Computed values

DFT-r2SCAN run on intermetallic Ca7Ni13 (Pmna) finished: D_calc = 5.51 g/cc, ΔE vs. competing phases = 10 meV/atom, atomization energy per atom = 3.86 eV atom⁻¹, DOS(E_F) = 0.70 per eV per atom
r²SCAN+rVV10 run on cobalt hafnium sulfide CoHfS3 (R-3) finished: D_calc = 5.88 g/cc, ΔE vs. competing phases = 105 meV/atom, atomization energy per atom = 5.36 eV atom⁻¹
DFT-r2SCAN run on indium ruthenium oxide In2RuO5 (Cc) finished: net magnetic moment μ = 0.00 μB/atom
the learned potential PET-MAD, at its own relaxed structure and not DFT's run on AuZn2 (Pnma) finished: mean atomic volume of the MLFF-optimized structure = 15.37 A^3/atom, formation energy ΔE_f with structures relaxed and evaluated by a machine-learned interatomic potential = -0.210 eV atom⁻¹, energy relative to competing phases from a machine-learning potential at its own optimized geometries = -3 meV/atom
r²SCAN+D4 run on TeSe2 (P3_1) finished: G-modulus = 10 GPa, Young's modulus E = 25 GPa
r²SCAN+rVV10 run on LaCdAsO (P4/nmm) finished: G-modulus = 40 GPa, Young's modulus E = 101 GPa
r²SCAN+rVV10 run on Sn2OS3 (P-1) finished: net magnetic moment μ = 0.00 μB/atom
DFT-r2SCAN run on intermetallic VWCu2 (P2_1/m), spin-restricted finished: ΔE_f = 0.00 eV atom⁻¹